Computed values

1T-VS2 (P-3m1)
functional: rVV10+SOC
density of states within about 0.4 eV of the Fermi level: 0.620 states/eV per atom
largest spin moment on one atom: 0.611 μB
largest orbital moment on one atom, in size: 0.008 μB

rhombohedral Cu17In2 (R-3m), point defect Ni_Cu (14-fold site), substitution level 1/34
functional: r²SCAN
density of states within about 0.4 eV of the Fermi level: 0.346 states/eV per atom

Ni3Ti-type TiPd3, point defect Sb_Pd (site 2 of 2), substitution level 1/36
functional: LDA
density of states within about 0.4 eV of the Fermi level: 0.747 states/eV per atom

orthorhombic Au6InSn3 (Cmc21), neutral point defect V_Sn (5-fold site), 40-atom supercell
functional: HSE06
density of states within about 0.4 eV of the Fermi level: 0.311 states/eV per atom

Ni5GaBi (P4/mmm), In substituting for Bi, 1 in 4
functional: vdW-DF2
density of states within about 0.4 eV of the Fermi level: 0.815 states/eV per atom

tetragonal TaVMn2Ir2Al2 (P-4m2), neutral point defect Al_Mn, 32-atom supercell
functional: optB88-vdW
density of states within about 0.4 eV of the Fermi level: 0.637 states/eV per atom

Ti5Ge3 (P-31m)
functional: HSE06
density of states within about 0.4 eV of the Fermi level: 0.429 states/eV per atom

cubic TaPtCuZn (F-43m)
functional: HSE06
density of states within about 0.4 eV of the Fermi level: 0.263 states/eV per atom

trigonal Ta3CrAl2C2 (P3m1)
functional: HSE06
density of states within about 0.4 eV of the Fermi level: 0.277 states/eV per atom

Ca2Pd3AuSi4 (P-4m2), Cd substituting for Au, 1 in 4
functional: PBEsol
density of states within about 0.4 eV of the Fermi level: 0.456 states/eV per atom

tetragonal Co3NiSi4 (P4/mmm), point defect Fe_Co (site 3 of 3), with 16.7% iron
functional: PBEsol
density of states within about 0.4 eV of the Fermi level: 0.640 states/eV per atom
spin polarisation near the Fermi level: -19.26 %
net spin moment of the cell: 2.597 μB
largest spin moment on one atom: 0.994 μB

cubic VRh3 (Pm-3m), point defect Au_Rh, substitution level 1/24
functional: rev-vdW-DF2
density of states within about 0.4 eV of the Fermi level: 0.805 states/eV per atom

tetragonal CaTi2Ir2 (I4/mmm)
functional: HSE06
density of states within about 0.4 eV of the Fermi level: 0.564 states/eV per atom

hexagonal BaCu2Al3 (P6/mmm)
functional: SG4
density of states within about 0.4 eV of the Fermi level: 0.383 states/eV per atom

AlB2-type VB2 (P6/mmm)
functional: GAM
density of states within about 0.4 eV of the Fermi level: 0.345 states/eV per atom

triclinic Sc2Hf2N3 (P-1), neutral point defect Sc_Hf, 28-atom supercell
functional: r2SCAN+D3(BJ)
density of states within about 0.4 eV of the Fermi level: 0.307 states/eV per atom